Within r²SCAN with half a core hole, an O atom (neighbours Ga at 1.87 Å (which has 4 O), Ga at 1.88 Å (4 O), Ga at 1.91 Å (4 O)) in a-In-Ga-O (cation ratio In:Ga = 1:2) (quenched, defect-free, sample ID 5, 1 eV broadening applied, energy calibrant: measured ZnO peak) (remark: not checked against measurements; a learned potential made the glass) is found to have a X-ray absorption cross-section σ at O K-edge peak 1 of 3 of 1.13 Mb, a X-ray absorption cross-section σ at the 2nd of 3 O K-edge peaks of 1.25 Mb and an O K-edge XANES peak cross-section (peak 3 of 3) of 1.21 Mb. Within r²SCAN with half a core hole, an O atom (neighbours Ga at 1.85 Å (which has 5 O), Ga at 1.87 Å (4 O), Ga at 1.98 Å (5 O)) in a-In-Ga-O (cation ratio In:Ga = 1:5) (quenched, defect-free, sample ID 5, 1 eV broadening applied, energy calibrant: measured ZnO peak) (remark: not checked against measurements; a learned potential made the glass) is found to have a X-ray absorption cross-section σ at O K-edge peak 1 of 2 of 1.01 Mb and a X-ray absorption cross-section σ at the 2nd of 2 O K-edge peaks of 0.87 Mb. An O atom (neighbours Zn at 2.08 Å (which has 4 O), In at 2.15 Å (6 O), In at 2.18 Å (6 O), In at 2.23 Å (6 O); 2.7 Å from the defect) at an O vacancy (charge +2; the missing O was bonded to 1 Ga and 3 Zn; nearest metals Zn at 2.4 Å, Zn at 2.5 Å, Zn at 2.6 Å, Ga at 2.7 Å and In at 3.1 Å) in amorphous In-Ga-Zn oxide (In:Ga:Zn = 3:2:1) (1 eV broadening, energy scale calibrated to ZnO's measured peak) was studied in LAK with a full core hole on r²SCAN geometries (remark: not checked against measurements; a learned potential made the glass), where its X-ray absorption cross-section σ at O K-edge peak 1 of 3 equals 1.12 Mb, its X-ray absorption cross-section σ at the 2nd of 3 O K-edge peaks equals 0.65 Mb and its O K-edge XANES peak cross-section (peak 3 of 3) equals 0.64 Mb. Within LAK with a full core hole on r²SCAN geometries, an O atom (of a hydroxyl; neighbours Ga at 1.92 Å (which has 4 O), Zn at 2.17 Å (4 O), In at 2.19 Å (6 O); H at 0.989 Å; 0.99 Å from the defect) at interstitial H (charge +1; as a hydroxyl; nearest metals Ga at 2.4 Å, Zn at 2.6 Å, Ga at 2.6 Å, In at 2.7 Å and In at 2.7 Å) in amorphous InGaZnO4 (cooled at 270 K/ps) (1 eV broadening, energy scale calibrated to ZnO's measured peak) (remark: not checked against measurements; a learned potential made the glass) is found to have a X-ray absorption cross-section σ at O K-edge peak 1 of 4 of 1.09 Mb, a X-ray absorption cross-section σ at the 2nd of 4 O K-edge peaks of 1.05 Mb, an O K-edge XANES peak cross-section (peak 3 of 4) of 0.96 Mb and a photoabsorption cross-section σ at O K-edge peak 4 of 4 of 0.96 Mb. An O atom (neighbours Ga at 1.84 Å (which has 4 O), Ga at 1.85 Å (4 O), Ga at 2.13 Å (5 O)) in a-Ga₂O₃ (quenched, defect-free, sample ID 7, 1 eV broadening applied, energy calibrant: measured ZnO peak) was studied in r²SCAN with a full core hole (remark: not checked against measurements; a learned potential made the glass), where its X-ray absorption cross-section σ at O K-edge peak 1 of 3 equals 1.18 Mb, its X-ray absorption cross-section σ at the 2nd of 3 O K-edge peaks equals 0.89 Mb and its O K-edge XANES peak cross-section (peak 3 of 3) equals 0.44 Mb. An O atom (of a hydroxyl; neighbours Ga at 1.85 Å (which has 4 O), Zn at 2.00 Å (4 O), Zn at 2.32 Å (5 O); H at 1.002 Å; 1.0 Å from the defect) at interstitial H (charge +1; as a hydroxyl; nearest metals Zn at 2.2 Å, Ga at 2.5 Å, Zn at 2.5 Å, Zn at 2.9 Å and Ga at 3.0 Å) in a-Ga-Zn-O (cation ratio Ga:Zn = 1:2) (broadened by 1 eV, energy scale aligned to the experimental peak of ZnO) was studied in LAK with a full core hole on r²SCAN geometries (remark: not checked against measurements; a learned potential made the glass), where its X-ray absorption cross-section σ at O K-edge peak 1 of 2 equals 1.46 Mb and its X-ray absorption cross-section σ at the 2nd of 2 O K-edge peaks equals 0.47 Mb. Within LAK with a full core hole on r²SCAN geometries, an O atom (neighbours Ga at 1.89 Å (which has 4 O), Ga at 1.92 Å (4 O), Ga at 1.94 Å (4 O); 2.19 Å from the defect) at an O vacancy (charge +2; the missing O was bonded to 3 Ga; nearest metals Ga at 1.7 Å, Ga at 1.9 Å, Ga at 2.5 Å, Ga at 3.3 Å and Zn at 3.3 Å) in amorphous Ga-Zn oxide (Ga:Zn = 2:1) (1 eV broadening, energy scale calibrated to ZnO's measured peak) (remark: not checked against measurements; a learned potential made the glass; includes a lasting rearrangement of the glass) is found to have a X-ray absorption cross-section σ at O K-edge peak 1 of 2 of 1.40 Mb and a X-ray absorption cross-section σ at the 2nd of 2 O K-edge peaks of 0.59 Mb. Within LAK with a full core hole on r²SCAN geometries, an O atom (neighbours Zn at 2.00 Å (which has 4 O), Zn at 2.11 Å (4 O), In at 2.15 Å (6 O), In at 2.21 Å (5 O)) in a-In-Zn-O (cation ratio In:Zn = 1:5) (quenched, defect-free, sample ID 5, 1 eV broadening applied, energy calibrant: measured ZnO peak) (remark: not checked against measurements; a learned potential made the glass) is found to have a X-ray absorption cross-section σ at O K-edge peak 1 of 2 of 0.76 Mb and a X-ray absorption cross-section σ at the 2nd of 2 O K-edge peaks of 1.06 Mb. Within r²SCAN with half a core hole, an O atom (neighbours In at 2.10 Å (which has 5 O), In at 2.11 Å (3 O), In at 2.29 Å (6 O); 2.41 Å from the defect) at an O vacancy (charge 0; the missing O was bonded to 4 In; nearest metals In at 1.7 Å, In at 2.4 Å, In at 2.5 Å, In at 2.8 Å and Zn at 3.7 Å) in a-In-Zn-O (cation ratio In:Zn = 2:1) (broadened by 1 eV, energy scale aligned to the experimental peak of ZnO) (remark: not checked against measurements; a learned potential made the glass; includes a lasting rearrangement of the glass) is found to have a X-ray absorption cross-section σ at O K-edge peak 1 of 4 of 0.42 Mb, a X-ray absorption cross-section σ at the 2nd of 4 O K-edge peaks of 0.83 Mb, an O K-edge XANES peak cross-section (peak 3 of 4) of 0.86 Mb and a photoabsorption cross-section σ at O K-edge peak 4 of 4 of 0.43 Mb. An O atom (neighbours Zn at 1.83 Å (which has 3 O), Zn at 1.89 Å (5 O), Zn at 1.94 Å (4 O); 3.22 Å from the defect) at an O vacancy (charge +2; the missing O was bonded to 4 Zn; nearest metals Zn at 2.3 Å, Zn at 2.7 Å, Zn at 2.8 Å, Zn at 3.4 Å and Zn at 3.7 Å) in a-Ga-Zn-O (cation ratio Ga:Zn = 1:5) (broadened by 1 eV, energy scale aligned to the experimental peak of ZnO) was studied in r²SCAN with half a core hole (remark: not checked against measurements; a learned potential made the glass), where its X-ray absorption cross-section σ at O K-edge peak 1 of 4 equals 0.67 Mb, its X-ray absorption cross-section σ at the 2nd of 4 O K-edge peaks equals 1.05 Mb, its O K-edge XANES peak cross-section (peak 3 of 4) equals 0.67 Mb and its photoabsorption cross-section σ at O K-edge peak 4 of 4 equals 0.51 Mb.